Simulation summary

| compound | space group | case | functional | remark | result |
|---|---|---|---|---|---|
| 6R-CaSi2 | R-3m | (11-20) surface, 5.8 Å film | GGA-PBEsol | - | electron work function 3.66 eV |
| MgNi₂As | Cmcm | (0 1 0) surface, 14.4 Å slab | r²SCAN | - | electron work function 3.70 eV |
| InGa₃N₂As₂ | Cmm2 | - | r²SCAN | - | density of states N(E) averaged over approximately E_F ± 0.4 eV 0.107 states/eV per atom |
| MgTi5Ni6 | C2/m | neutral Ti vacancy (site 1 of 3), 24-atom cell | DFT-LDA | - | density of states N(E) averaged over approximately E_F ± 0.4 eV 0.970 states/eV per atom |
| TiHfTaSe₆ | P1 | - | HISS | - | density of states N(E) averaged over approximately E_F ± 0.4 eV 0.286 states/eV per atom |
| YPt₂Ga | - | slab model of the (101̄0) surface, ≈11-Å-thick layer with the outermost Pt substituted by Ni, indices in the ordered crystal's lattice basis | GGA-PBEsol | - | density of states N(E) averaged over approximately E_F ± 0.2 eV 0.578 states/eV per atom |
| Zr₄TiZn₅ | P4/mmm | (1 1 0) surface, 6.9 Å slab | r2SCAN+D3(BJ)-ATM | - | electron work function 4.14 eV |
| Mg₂CrCo₃S₈ | R3̄m | Zn on the Co site, site fraction 1/6 | BEEF-vdW | not the ground state; doubtful: it includes the strain energy of another functional's geometry | substitutional energy 0.42 eV |
| TiIrGa₅ | P4/mmm | Si on the Ga site (11-fold site), 20% Si-doped | r2SCAN+D3(BJ)-ATM+SOC | - | density of states N(E) averaged over approximately E_F ± 0.4 eV 0.434 states/eV per atom |
| CaNiF6 | R-3 | Cl substituting for F, 1 in 24 | HSE | - | length of lattice vector a 5.290 angstrom; cell parameter along the c axis 13.96 angstrom; average distance from the dopant site to its nearest neighbor 2.126 angstrom; ΔV/V (per-atom volumes) 2.650 % |
| SrSiO₃ | Pm3̄m | neutral interstitial F atom, 40 atoms per supercell, pure elements as reference | r²SCAN | - | defect formation energy 3.41 eV |
| Sc₂Co₃In | P6₃/mmc | - | r²SCAN | doubtful | bulk modulus K 112 GPa |